First-principles data

Task: estimate the GGA-PBEsol result for Sr3CaRh4Sn4 (space group I4mm).
Answer: formation energy -0.64 eV/atom

Task: estimate the r²SCAN result for Pd5SnP (space group P4/mmm).
Answer: formation energy -0.56 eV/atom

Q: What does GGA-PBEsol give for Sr3GaO (space group No. 221)?
A: The formation energy is -1.27 eV/atom.

Task: estimate the DFT-LDA result for La3CuAl3Si2 (space group No. 189).
Answer: formation energy -0.56 eV/atom

Task: estimate the PET-OMat-S (machine-learned potential) result for TiNiIn5 (space group No. 123).
Answer: formation energy -0.06 eV/atom

Task: estimate the GGA-PBEsol result for Ca2AgIn (space group No. 225).
Answer: formation energy -0.38 eV/atom

Q: What does r²SCAN give for LuPd2Ag (space group No. 123)?
A: The formation energy is -0.75 eV/atom.

Q: What does RPA@r2SCAN give for TiRhAl5 (space group No. 123)?
A: The formation energy is -0.57 eV/atom.

Task: estimate the PET-OMAD-S (machine-learned potential) result for ZrTaNbSi6 (space group No. 3).
Answer: formation energy -0.62 eV/atom

Q: What does vdW-DF3-opt1 give for SrCa2PbTeSe3 (space group No. 6)?
A: The formation energy is -1.63 eV/atom.

Q: What does r²SCAN give for Ga4AlAs2P3 (space group Imm2)?
A: The formation energy is -0.53 eV/atom.

Task: estimate the AM05 result for ZrAg3 (space group P63/mmc).
Answer: formation energy 0.01 eV/atom